Simulation summary

| compound | space group | method | total magnetic moment per atom [μB/atom] | experiment |
|---|---|---|---|---|
| CoIrAl2 | Fm-3m | DFT-r2SCAN | 0.00 | - |
| BaNp2S4 | Cmcm | r2SCAN+rVV10 | 1.14 | - |
| YFe2 | I41/amd | DFT-r2SCAN | 1.25 | YFe2 (Fd-3m): saturation moment per atom = 0.967 μB (0 K) |
| TlMnAlF6 | Imma | r2SCAN+U | 0.00 | - |
| CsCrP2Se3S4 | C2 | r2SCAN+rVV10 | 0.00 | - |
| Ca2Rh3Bi4 | Fmmm | DFT-r2SCAN | 0.08 | - |
| Ag2MgAlS4 | I-4 | DFT-r2SCAN | 0.12 | - |
| BaCaCuF7 | P21/c | DFT-r2SCAN | 0.00 | - |
| Nb8V2Mo | C2/m | DFT-r2SCAN | 0.00 | - |
| AuSc6O12 | R-3 | DFT-r2SCAN | 0.05 | - |
| TlPtUSe3 | Cmcm | r2SCAN+rVV10 | 0.00 | - |
| Na3Ti2VO6 | P-1 | r2SCAN+U | 0.00 | - |
| Fe12P5 | R32 | DFT-r2SCAN | 1.43 | - |
| RbV5S8 | Cm | DFT-r2SCAN | 0.14 | - |
| BaUS3 | Imma | r2SCAN+rVV10 | 0.40 | - |
| Cr2FeCo9 | P4/mmm | DFT-r2SCAN | 0.86 | - |